Computed values

compound & symmetry & theory & remark & energy of mixing from Au4In3Sb and Au4Sn3Sb in the Pmm2 structure [meV/atom] \\
\hline
Au$_{4}$InSn$_{2}$Sb & Pmm2 & PBEsol & doubtful: the cell and its end members may not have kept one structure & 3.182 \\